Task: estimate the PBEsol result for the Cr_C defect in 4H-SiC (space group P63mc) (chromium shifted off the quasicubic carbon position in the 4H phase, akin to an interstitial with an adjacent vacancy, net charge +1, 3 unpaired electrons) (remark: from a small supercell, whose images affect the defect strongly).
Answer: on-site IFC of Cr (softest axis) 12.2 eV/Å², middle eigenvalue of the on-site force-constant matrix of Cr 26.5 eV/Å² and on-site spring constant k_max of chromium in the direction of greatest stiffness 26.8 eV/Å²